{"formula": "GaMg2O8Sc3", "sg": "Cm", "case": "neutral V_Mg defect (site 2 of 2), relative to the pure elements, supercell of 28 atoms", "xc": "SevenNet-l3i5 (machine-learned potential)", "formation enthalpy [eV]": 8.09}
{"formula": "Pb2S2SnTe", "sg": "P3m1", "case": "neutral S_i defect, relative to the pure elements, supercell of 36 atoms", "xc": "LDA", "remark": "doubtful: it includes the strain energy of another functional's geometry", "formation enthalpy [eV]": -0.06}
{"formula": "C4MoSi3", "sg": "P1", "case": "neutral V_C defect (site 1 of 4), relative to the pure elements, supercell of 32 atoms", "xc": "SCAN+rVV10", "remark": "doubtful: it includes the strain energy of another functional's geometry", "formation enthalpy [eV]": 3.05}
{"formula": "lithium hydroxide (LiOH)", "sg": "P4/nmm", "case": "neutral Li_i defect, relative to the pure elements, supercell of 48 atoms", "xc": "rVV10", "formation enthalpy [eV]": 0.45}
{"formula": "AlLuMgO4", "sg": "R3m", "case": "neutral Mg_Al defect, relative to the pure elements, supercell of 28 atoms", "xc": "r2SCAN", "formation enthalpy [eV]": 3.10}
{"formula": "Pd3Bi2S2", "sg": "I213", "case": "neutral Pd vacancy, 28-atom cell, from the pure elements", "xc": "r2SCAN+rVV10", "remark": "doubtful: it includes the strain energy of another functional's geometry", "formation enthalpy [eV]": 1.23}
{"formula": "B4InSb5", "sg": "Cm", "case": "neutral V_Sb defect (next to 2 B), relative to the pure elements, supercell of 30 atoms", "xc": "rMS-RPBEl", "remark": "doubtful: it includes the strain energy of another functional's geometry", "formation enthalpy [eV]": 0.28}
{"formula": "AsIn4NP2", "sg": "Amm2", "case": "neutral V_As defect, relative to the pure elements, supercell of 32 atoms", "xc": "MACE-MPA-0 (machine-learned potential)", "formation enthalpy [eV]": 1.24}
{"formula": "Pt3SSe2Te3", "sg": "Cm", "case": "neutral Se-on-Te antisite (site 1 of 3), 27-atom cell, from the pure elements", "xc": "r2SCAN+rVV10", "formation enthalpy [eV]": -0.01}
{"formula": "Nb2Mn3Ge", "sg": "R-3m", "case": "neutral Ge-on-Nb antisite, 24-atom cell, from the pure elements", "xc": "HSE06", "remark": "doubtful: it includes the strain energy of another functional's geometry", "formation enthalpy [eV]": -0.43}
{"formula": "CInZr3", "sg": "Pm-3m", "case": "neutral V_In defect, relative to the pure elements, supercell of 40 atoms", "xc": "PBEsol", "formation enthalpy [eV]": 4.07}
{"formula": "C5Hf2Nb2V", "sg": "R-3m", "case": "neutral v_V defect, relative to the pure elements, supercell of 40 atoms", "xc": "PET-OMAD-S (machine-learned potential)", "formation enthalpy [eV]": 5.19}
{"formula": "Ca3In8Mg3", "sg": "C2/m", "case": "neutral V_Ca defect (17-fold site), relative to the pure elements, supercell of 28 atoms", "xc": "PET-MAD-S 1.6 (machine-learned potential)", "formation enthalpy [eV]": 2.08}
{"formula": "Rh3Ni3Cu2Al8", "sg": "P4/mmm", "case": "neutral Rh-on-Al antisite (14-fold site), 32-atom cell, from the pure elements", "xc": "PBEsol", "formation enthalpy [eV]": 1.32}
{"formula": "Y3Pt12Sn", "sg": "P4/mmm", "case": "neutral Sn interstitial, 32-atom cell, from the pure elements", "xc": "SOGGA11", "remark": "doubtful: it includes the strain energy of another functional's geometry", "formation enthalpy [eV]": 2.16}
{"formula": "SSe7Sn3Ta", "sg": "Pm", "case": "neutral V_Se defect (site 3 of 7), relative to the pure elements, supercell of 24 atoms", "xc": "r2SCAN+D3(BJ)-ATM", "formation enthalpy [eV]": 1.80}
{"formula": "Ca5SrZn6", "sg": "C2/m", "case": "neutral V_Zn defect (next to 7 Ca, 1 Sr and 6 Zn), relative to the pure elements, supercell of 36 atoms", "xc": "GAM", "remark": "doubtful: it includes the strain energy of another functional's geometry", "formation enthalpy [eV]": 0.99}
{"formula": "Au11BaZn", "sg": "P-1", "case": "neutral N_i defect, relative to the pure elements, supercell of 26 atoms", "xc": "SOGGA", "remark": "doubtful: it includes the strain energy of another functional's geometry", "formation enthalpy [eV]": 2.10}
{"formula": "Br6Ga2Pb", "sg": "R3", "case": "neutral Cu_i defect, relative to the pure elements, supercell of 36 atoms", "xc": "rVV10", "formation enthalpy [eV]": 2.00}
{"formula": "SSe2Te2Zn5", "sg": "Cm", "case": "neutral V_Zn defect (next to 1 Se and 3 Te), relative to the pure elements, supercell of 30 atoms", "xc": "LDA", "remark": "doubtful: it includes the strain energy of another functional's geometry", "formation enthalpy [eV]": 2.57}
{"formula": "Ba3Au2In7", "sg": "C2/m", "case": "neutral B interstitial, 36-atom cell, from the pure elements", "xc": "PET-MAD-S 1.6 (machine-learned potential)", "formation enthalpy [eV]": 2.20}
{"formula": "titanium orthosilicate (TiSiO4)", "sg": "F-43m", "case": "neutral Si_Ti defect, relative to the pure elements, supercell of 24 atoms", "xc": "LDA", "remark": "doubtful: it includes the strain energy of another functional's geometry", "formation enthalpy [eV]": 1.21}
{"formula": "Al9CoMoRu", "sg": "P1", "case": "neutral Mo_Al defect (site 3 of 5), relative to the pure elements, supercell of 36 atoms", "xc": "r2SCAN", "remark": "doubtful", "formation enthalpy [eV]": 0.50}
{"formula": "KSrRhH6", "sg": "F-43m", "case": "neutral H vacancy, 36-atom cell, from the pure elements", "xc": "LDA", "remark": "doubtful: it includes the strain energy of another functional's geometry", "formation enthalpy [eV]": 1.71}